First-principles data

1. Ir-Rh-Ni-Al compound IrRhNi2Al4 (space group P4/mmm, tetragonal), (1 1 0) slab, 10.4 Å thin film: r2SCAN work function Φ 4.9 eV
2. strontium iridium arsenide SrIr2As2 (space group I4/mmm, tetragonal), (1 0 0) slab, 6.1 Å thin film: PBEsol work function Φ 4.2 eV
3. Ti5GeSb2 (space group I4/mcm, tetragonal), (1 0 1) slab, 4.6 Å thin film: r2SCAN+D3(BJ)-ATM work function Φ 4.3 eV
4. Sc-Ni-Zn compound Sc2Ni2Zn (space group Immm, orthorhombic), (0 1 0) slab, 7.7 Å thin film: HSE06 work function Φ 3.4 eV
5. Ti-Nb-Co compound Ti5NbCo4 (space group P4/mmm, tetragonal), (1 1 0) slab, 8.3 Å thin film: r2SCAN (remark: doubtful) work function Φ 4.1 eV
6. magnesium zinc aluminum germanide Mg3ZnAl3Ge2 (space group P-62m, hexagonal), (10-10) slab, 17.5 Å thin film: r2SCAN+rVV10 work function Φ 3.8 eV
7. Fe2PtPdNi2 (space group P4/mmm), (101) surface, 10.2 Å film: HSE12s (remark: doubtful: the run may have ended in a false, metastable or unconverged electronic or spin state) work function Φ 4.4 eV
8. FeCoSi, (010) film, about 7 Å thick, with Hf for the outermost Co: HSE06 (remark: doubtful) work function Φ 3.4 eV